- F4 O2 V3 (P4$_2$/mnm): r²SCAN calculated density 4.29 g cm⁻³, decomposition energy ΔE$_d$ (compound minus competing phases) 6 meV atom⁻¹, E$_{coh}$ per atom 5.57 eV atom⁻¹
- Be4 C3 Mo1 (P6$_3$/mmc): r²SCAN calculated density 4.62 g cm⁻³, decomposition energy ΔE$_d$ (compound minus competing phases) 0 meV atom⁻¹, E$_{coh}$ per atom 5.72 eV atom⁻¹
- Al1 As1 (Pbam): r²SCAN+rVV10 calculated density 3.65 g cm⁻³, decomposition energy ΔE$_d$ (compound minus competing phases) 46 meV atom⁻¹, E$_{coh}$ per atom 3.96 eV atom⁻¹ [lab value: Al1 As1 (F-43m): cohesive energy = 178 kcal/mol; Al1 As1 (phase not stated): density = 3760 kg/m³ (4 K)]
- Bi1 Ce2 Ga1 In4 (I4/mmm): r²SCAN calculated density 8.11 g cm⁻³, E$_{coh}$ per atom 3.36 eV atom⁻¹, electronic density of states at the Fermi level N(E$_F$) 0.705 per eV per atom
- B4 Re1 Ta3 (Immm): GGA-PBE calculated density 13.58 g cm⁻³, decomposition energy ΔE$_d$ (compound minus competing phases) 191 meV atom⁻¹, E$_{coh}$ per atom 7.67 eV atom⁻¹, electronic density of states at the Fermi level N(E$_F$) 0.31 per eV per atom
- V3WMn8Al2Si2 (P4/mmm): r²SCAN calculated density 6.76 g cm⁻³, E$_{coh}$ per atom 4.30 eV atom⁻¹, electronic density of states at the Fermi level N(E$_F$) 0.332 per eV per atom
- Cu1 F6 Mo1 Tl2 (Fm$\bar{3}$m): r²SCAN+U calculated density 7.26 g cm⁻³, decomposition energy ΔE$_d$ (compound minus competing phases) 85 meV atom⁻¹
- Fe1 La2 Ni1 O6 (P2$_1$/c): r²SCAN calculated density 6.92 g cm⁻³, decomposition energy ΔE$_d$ (compound minus competing phases) 5 meV atom⁻¹, E$_{coh}$ per atom 6.06 eV atom⁻¹
- Mn6Pt2N (P4/mmm): GGA-PBE calculated density 10.57 g cm⁻³, decomposition energy ΔE$_d$ (compound minus competing phases) 25 meV atom⁻¹, E$_{coh}$ per atom 4.72 eV atom⁻¹, electronic density of states at the Fermi level N(E$_F$) 0.61 per eV per atom
- Er1 Ga2 Pd1 (Cmcm): GGA-PBE calculated density 9.31 g cm⁻³, decomposition energy ΔE$_d$ (compound minus competing phases) -42 meV atom⁻¹, electronic density of states at the Fermi level N(E$_F$) 0.40 per eV per atom
- Ba1 Bi1 La1 Mn1 O6 (P2$_1$): r²SCAN+U calculated density 7.43 g cm⁻³, decomposition energy ΔE$_d$ (compound minus competing phases) 70 meV atom⁻¹
- PON (I212121): r²SCAN calculated density 2.72 g cm⁻³, decomposition energy ΔE$_d$ (compound minus competing phases) -56 meV atom⁻¹, E$_{coh}$ per atom 4.96 eV atom⁻¹
- Rb2NaMoF6 (Fm-3m): r²SCAN calculated density 4.21 g cm⁻³, decomposition energy ΔE$_d$ (compound minus competing phases) -52 meV atom⁻¹, E$_{coh}$ per atom 4.29 eV atom⁻¹ [lab value: density = 4.13 g/cm³ (elpasolite, powder)]
- Bi3 Cl1 O4 (C2/c): r²SCAN calculated density 7.90 g cm⁻³, decomposition energy ΔE$_d$ (compound minus competing phases) -3 meV atom⁻¹, E$_{coh}$ per atom 3.79 eV atom⁻¹
- half-Heusler ZrPdPb: r²SCAN calculated density 10.07 g cm⁻³, decomposition energy ΔE$_d$ (compound minus competing phases) -105 meV atom⁻¹, E$_{coh}$ per atom 4.83 eV atom⁻¹
- TiBr2F (Immm): r²SCAN+U+rVV10 calculated density 4.06 g cm⁻³, decomposition energy ΔE$_d$ (compound minus competing phases) -43 meV atom⁻¹